First-principles data

a-SiO₂ with a surface OH coverage of 4.1 per nm², reaction O-H* + Ru(EtCp)2 → O-Ru(EtCp)* + EtCpH (Ru(EtCp)2 = bis(ethylcyclopentadienyl)ruthenium) at a full inhibitor layer of tris(dimethylamino)(methyl)silane (bound by SiMe(NMe2)3 + H* → SiC5H15N2* + C2H7N; 1.4 per nm²), less one molecule per cell,, in-plane cell area 1.45 nm², pressure of the gas 10 Pa
functional: transition-state theory on rev-vdW-DF2//r2SCAN+rVV10
remark: not checked against measurements; one patch of a glass that a learned potential made; the product can fall back, so it assumes a further step that takes 1 s; the slab has a lower form; with estimated vibrations
base-10 logarithm of the per-site net rate in s⁻¹ at 150 °C, assuming no competing reactions: -13.5
base-10 logarithm of the per-site net rate in s⁻¹ at 250 °C, assuming no competing reactions: -12.5
base-10 logarithm of the per-site net rate in s⁻¹ at 350 °C, assuming no competing reactions: -12.2

a-Al₂O₃ with a surface OH coverage of 7.2 per nm², reaction Hf(MeCp)2Me2 → Hf(MeCp)2Me* + Me* (Hf(MeCp)2Me2 = dimethylbis(methylcyclopentadienyl)hafnium), in-plane cell area 2.22 nm², pressure of the gas 10 Pa
functional: transition-state theory on ωB97M-V//r2SCAN+rVV10
remark: r2SCAN+rVV10 missed its lab check on sticking probabilities; a lower path may exist; includes a surface proton's move; one patch of a glass that a learned potential made; the product can fall back, so it assumes a further step that takes 1 s; the slab has a lower form; with estimated vibrations
base-10 logarithm of the per-site net rate in s⁻¹ at 150 °C, assuming no competing reactions: -10.0
base-10 logarithm of the per-site net rate in s⁻¹ at 250 °C, assuming no competing reactions: -11.2
base-10 logarithm of the per-site net rate in s⁻¹ at 350 °C, assuming no competing reactions: -12.0
base-10 logarithm of the per-site net rate in s⁻¹ at 450 °C, assuming no competing reactions: -12.6